DFT results

3C-silver; DFT-r2SCAN; bulk modulus K: 103 GPa; vs experiment: bulk modulus = 101 GPa (fcc, 298 K)
Pb8S6SeTe in No. 166; PET-OMAD-S (machine-learned potential); bulk modulus K: 51 GPa
CsCdCl3 (cesium cadmium chloride) in No. 160, at the lattice parameters of CsGeCl3; PET-OMat-S (machine-learned potential); bulk modulus K: 15 GPa
SiGe7 in P-43m; DFT-PBEsol; bulk modulus K: 72 GPa
Ge8Se3Te5 in No. 8; PET-OMAD-S (machine-learned potential); bulk modulus K: 41 GPa
Br2GeLa2 in No. 166; MACE-MPA-0+D3(BJ) (machine-learned potential); bulk modulus K: 20 GPa
MgS3Zn2 in No. 156; DFT-PBE; bulk modulus K: 64 GPa
O6ScSr2Ta in No. 12; DFT-PBE; bulk modulus K: 150 GPa
AlAs3GaIn in No. 8; DFT-PBEsol; bulk modulus K: 65 GPa
MnZn3 in No. 221, at the lattice parameters of Ni3Mn; SevenNet-0 (machine-learned potential); bulk modulus K: 253 GPa
In5GaN6 in R3; SevenNet-l3i5 (machine-learned potential); bulk modulus K: 132 GPa
CdHg3S3Se in No. 38; DFT (LDA); bulk modulus K: 63 GPa
Zr5AuSn3 in P63/mcm; SevenNet-l3i5 (machine-learned potential); bulk modulus K: 104 GPa
SiGe in Imm2; GFN1-xTB (tight binding); bulk modulus K: 76 GPa
AlCu in No. 221; CHGNet 0.3.0 (machine-learned potential) (remark: doubtful: the cell is unstable against strain in DFT); bulk modulus K: 120 GPa
TaF5 in I4/m; DFT (LDA); bulk modulus K: 43 GPa
Ge4Si3Zr in No. 8; PET-MAD-S 1.6 (machine-learned potential); bulk modulus K: 79 GPa
Al8CoCu2Pt in No. 21; MACE-MPA-0 (machine-learned potential); bulk modulus K: 131 GPa
Li2PbO2 in P212121; DFT-PBEsol; bulk modulus K: 40 GPa
wurtzite InP in P63mc; DFT-PBEsol; bulk modulus K: 67 GPa; vs experiment: InP (cubic, F-43m): bulk modulus = 71 GPa
FeMg3Te4 in No. 115; PET-OMat-S (machine-learned potential); bulk modulus K: 37 GPa
GeSSe in No. 156; PBE+D3(BJ); bulk modulus K: 40 GPa
Co3Ge2Hf3Si in No. 174; MACE-MPA-0 (machine-learned potential); bulk modulus K: 174 GPa
AlN2Sc in No. 156; DFT-PBEsol; bulk modulus K: 166 GPa
zinc-blende aluminum arsenide in No. 216; GFN1-xTB (tight binding); bulk modulus K: 66 GPa; vs experiment: bulk modulus = 74 GPa (zincblende)
ClCsI2Sn in No. 47; PET-OMAD-S (machine-learned potential); bulk modulus K: 17 GPa
Ga2InP3 in No. 186; DFT-PBE; bulk modulus K: 69 GPa
Cd2HfO4 in No. 55; SevenNet-l3i5 (machine-learned potential); bulk modulus K: 110 GPa
NaP (sodium monophosphide) in No. 123; DFT-PBE; bulk modulus K: 46 GPa
CrH2 (chromium dihydride) in No. 225, at the lattice parameters of VH2; MACE-MPA-0 (machine-learned potential); bulk modulus K: 55 GPa
Mg2ZrTiO6 in P4/mmm; DFT-PBE; bulk modulus K: 167 GPa
HgMgO2 in No. 156; DFT-PBE; bulk modulus K: 90 GPa